At the r2SCAN+rVV10 level, a (010) slab of monoclinic Sc₂S₃ [C2/m] (slab thickness = 5.5 Å) shows an IP of 5.5 eV.
At the GGA-PBEsol level, rhombohedral Hf₈B₃NO₄ [R3̄m] shows a calculated density of 13.01 g/cm^3, an average distance from each atom to its closest neighbor of 2.283 Å, a lattice constant a of 6.536 Å, a c-axis lattice parameter of 15.93 Å, a mean bond length at the B site for 6-fold coordination of 2.275 Å and a mean bond length at the N site for 6-fold coordination of 2.258 Å.